First-principles data

melt-quenched amorphous InGaZnO₄ (quench rate 270 K/ps), O atom (bonded to 2 In and 1 Zn; to 2 In and 2 Zn without the defect; 3.78 Å from the defect) at an O vacancy holding two H (charge +2; as one H on metal and a hydroxyl; the missing O was bonded to 2 Ga and 1 Zn; nearest metals Ga at 1.8 Å, Zn at 1.9 Å, Ga at 2.4 Å, In at 2.8 Å and Zn at 3.6 Å) by r²SCAN (remark: not checked against measurements; a learned potential made the glass; includes a lasting rearrangement of the glass; without the cell's charged background, about 0.2 eV higher per unit of positive charge; with the core hole its sign may differ) => initial-state ΔBE(O 1s) vs. the O mean in the defect-free film -0.29 eV, initial-state oxygen 1s core-electron binding energy minus that of the same atom without the defect -0.24 eV